Relaxed structures from a DFT study of these cases:
- cleavage on the (11-20) plane of Bi (R-3m); A7 structure
- the (11-20) surface of Bi (R-3m); A7 structure

They can include metastable forms, forms that only their symmetry keeps from distorting, and reference structures, such as a clean host or a free molecule. Many lattices were held, and may come from another functional. Learned potentials proposed many of the starting structures, and made any amorphous part.

A slab (14 Bi atoms), relaxed in r2SCAN with the first 4 atoms held:
14
Lattice="4.8988 0 0 0.7082 6.6351 0 0 0 28.4" pbc="T T F"
Bi 2.431 1.535 13.046
Bi 3.176 5.1 13.046
Bi 0.373 1.782 15.312
Bi 5.234 4.853 15.312
Bi 4.658 2.809 6.596
Bi 2.138 1.863 8.293
Bi 3.217 4.736 8.456
Bi 5.195 4.681 10.783
Bi 5.074 1.665 11.017
Bi 2.628 1.653 17.341
Bi 3.216 5.272 17.575
Bi 5.193 5.217 19.902
Bi 0.665 1.454 20.065
Bi 3.044 0.509 21.762

A slab (14 Bi atoms), relaxed in r2SCAN with the first 2 atoms held:
14
Lattice="4.8988 0 0 0.7082 6.6351 0 0 0 26.1" pbc="T T F"
Bi 2.431 1.535 13.046
Bi 3.176 5.1 13.046
Bi 5.403 4.789 6.437
Bi 5.098 1.869 6.467
Bi 2.528 1.546 8.43
Bi 3.104 5.128 8.409
Bi 0.245 1.846 10.846
Bi 5.311 4.778 10.825
Bi 0.25 1.838 15.254
Bi 5.313 4.771 15.263
Bi 2.508 1.505 17.662
Bi 3.093 5.082 17.683
Bi 5.083 1.831 19.629
Bi 5.399 4.749 19.653

A slab (28 Bi atoms), relaxed in r2SCAN with the first 4 atoms held:
28
Lattice="4.1906 -6.6351 0 5.607 6.6351 0 0 0 26.1" pbc="T T F"
Bi 2.468 -1.535 13.046
Bi 7.367 -1.535 13.046
Bi 2.431 1.535 13.046
Bi 7.33 1.535 13.046
Bi 4.384 -4.774 6.446
Bi 4.706 -1.861 6.446
Bi 5.092 1.861 6.446
Bi 5.414 4.774 6.446
Bi 2.388 -1.527 8.409
Bi 7.287 -1.527 8.409
Bi 2.511 1.527 8.409
Bi 7.41 1.527 8.409
Bi 4.466 -4.784 10.836
Bi 4.624 -1.851 10.836
Bi 5.174 1.851 10.836
Bi 5.332 4.784 10.836
Bi 4.466 -4.784 15.257
Bi 4.624 -1.851 15.257
Bi 5.174 1.851 15.257
Bi 5.332 4.784 15.257
Bi 2.388 -1.527 17.684
Bi 7.287 -1.527 17.684
Bi 2.511 1.527 17.684
Bi 7.41 1.527 17.684
Bi 4.384 -4.774 19.647
Bi 4.706 -1.861 19.647
Bi 5.092 1.861 19.647
Bi 5.414 4.774 19.647

A slab (28 Bi atoms), relaxed in r2SCAN with the first 8 atoms held:
28
Lattice="4.1906 -6.6351 0 5.607 6.6351 0 0 0 28.4" pbc="T T F"
Bi 2.47 -1.536 13.045
Bi 7.368 -1.536 13.045
Bi 2.432 1.535 13.045
Bi 7.331 1.535 13.045
Bi 4.565 -4.853 15.311
Bi 4.528 -1.783 15.311
Bi 5.273 1.782 15.311
Bi 5.236 4.852 15.311
Bi 4.324 -3.051 6.543
Bi 4.33 0.005 6.686
Bi 8.074 -1.573 8.252
Bi 6.693 1.103 8.269
Bi 2.319 2.479 8.315
Bi 2.59 -1.613 8.578
Bi 4.661 -4.764 10.709
Bi 4.572 -1.738 10.868
Bi 5.172 1.718 10.868
Bi 5.344 4.806 10.893
Bi 2.425 -1.581 17.488
Bi 7.26 -1.49 17.463
Bi 7.432 1.599 17.487
Bi 2.336 1.445 17.646
Bi 4.408 -1.706 19.777
Bi 4.678 -5.797 20.041
Bi 5.912 2.213 20.087
Bi 4.531 4.89 20.104
Bi 2.668 -3.323 21.67
Bi 2.674 -0.268 21.812

A slab (28 Bi atoms), relaxed in r2SCAN with the first 8 atoms held:
28
Lattice="4.1906 -6.6351 0 5.607 6.6351 0 0 0 28.4" pbc="T T F"
Bi 2.469 -1.53 13.046
Bi 7.368 -1.53 13.046
Bi 2.432 1.54 13.046
Bi 7.331 1.54 13.046
Bi 4.564 -4.847 15.311
Bi 4.527 -1.777 15.311
Bi 5.273 1.788 15.311
Bi 5.235 4.858 15.311
Bi 0.667 -0.64 6.941
Bi 4.234 0.651 6.941
Bi 5.887 -4.594 8.033
Bi 3.204 -2.031 8.033
Bi 7.875 -1.426 8.368
Bi 6.823 1.436 8.368
Bi 4.569 -4.853 10.807
Bi 4.522 -1.772 10.807
Bi 5.176 1.777 10.891
Bi 5.332 4.869 10.891
Bi 2.372 -1.541 17.466
Bi 2.529 1.551 17.466
Bi 7.373 -1.535 17.55
Bi 7.326 1.546 17.55
Bi 5.072 -4.743 19.989
Bi 4.02 -1.881 19.989
Bi 8.691 -1.276 20.324
Bi 6.008 1.287 20.324
Bi 3.47 2.677 21.416
Bi 7.037 3.969 21.416
